At the r²SCAN shifted to the HSE06 gap level, KPrO2 (R-3m, No. 166) (remark: 4f levels left out) shows an onset of direct absorption at 1 per μm of 5.12 eV, a calculated onset above band gap of 0.05 eV, an onset of direct absorption at 10 per μm of 5.36 eV, a direct absorption at 589 nm of 0.00 per μm and an efficiency of an ideal solar cell 0.5 μm thick by direct absorption of 0.0 %.

At the r²SCAN+U shifted to the HSE06 gap level, Co4Ta2O9 (P-3c1, No. 165) shows an onset of direct absorption at 1 per μm of 3.92 eV, a calculated onset above band gap of 0.01 eV, an onset of direct absorption at 10 per μm of 4.77 eV, a direct absorption at 589 nm of 0.00 per μm and an efficiency of an ideal solar cell 0.5 μm thick by direct absorption of 0.1 %.

According to r²SCAN shifted to the HSE06 gap, CsAg2VO4 (I-42m) has an onset of direct absorption at 1 per μm of 3.17 eV, a calculated onset above band gap of 0.14 eV, an onset of direct absorption at 10 per μm of 3.99 eV, a direct absorption at 589 nm of 0.00 per μm and an efficiency of an ideal solar cell 0.5 μm thick by direct absorption of 2.7 %.

At the r²SCAN shifted to the HSE06 gap level, GaSbF6 (C2/m, No. 12) shows an onset of direct absorption at 1 per μm of 5.53 eV, a calculated onset above band gap of 0.52 eV, an onset of direct absorption at 10 per μm of 5.59 eV, a direct absorption at 589 nm of 0.00 per μm and an efficiency of an ideal solar cell 0.5 μm thick by direct absorption of 0.0 %.

According to r²SCAN+rVV10 shifted to the HSE06 gap, C12H9BrCl3NO (P-1, No. 2) has an onset of direct absorption at 1 per μm of 4.41 eV, a calculated onset above band gap of 0.03 eV, an onset of direct absorption at 10 per μm of 4.68 eV, a direct absorption at 589 nm of 0.00 per μm and an efficiency of an ideal solar cell 0.5 μm thick by direct absorption of 0.0 %.

At the r²SCAN+rVV10 shifted to the HSE06 gap level, Cs2TlCl5 (Pnma, No. 62) shows an onset of direct absorption at 1 per μm of 3.17 eV, a calculated onset above band gap of 0.18 eV, an onset of direct absorption at 10 per μm of 3.50 eV, a direct absorption at 589 nm of 0.00 per μm and an efficiency of an ideal solar cell 0.5 μm thick by direct absorption of 3.0 %.

At the r²SCAN+U shifted to the HSE06 gap level, α-LiVO(PO4) shows an onset of direct absorption at 1 per μm of 3.40 eV, a calculated onset above band gap of 0.18 eV, an onset of direct absorption at 10 per μm of 4.99 eV, a direct absorption at 589 nm of 0.00 per μm and an efficiency of an ideal solar cell 0.5 μm thick by direct absorption of 1.4 %.

At the r²SCAN shifted to the HSE06 gap level, CaNpZrO6 (P-31c, No. 163) shows an onset of direct absorption at 1 per μm of 3.96 eV, a calculated onset above band gap of 0.10 eV, an onset of direct absorption at 10 per μm of 4.99 eV, a direct absorption at 589 nm of 0.00 per μm and an efficiency of an ideal solar cell 0.5 μm thick by direct absorption of 0.0 %.